Calculated properties

Within r2SCAN, a H4NBr phase IV(110) slab (11.2 Å thick film) is found to have an ionization energy of 5.86 eV.